{"formula": "α-cristobalite SiO₂(101) slab bearing 4.9 single silanols (≡Si-OH) per square nanometer of surface", "case": "band of the Hf-O stretch of OH bonded to Hf and Ti (mixed with the Hf-O stretch of O bonded to Hf and Ti; skeletal bend at Ti bonded to three Cl and two O; one mode per cell) at the reacting site after the step Hf-O-H* + TiCl4 → Hf-O-TiCl3* + HCl (earlier: HfCl4 binds at O-H and loses Cl as HCl, then H2O replaces the grafted group's Cl with OH, releasing HCl (three times)), 1.6 nm² cell", "xc": "PBEsol", "remark": "not checked against measurements; the product may have lower forms", "surface-normal component of the infrared intensity per cell [km/mol]": 4.7}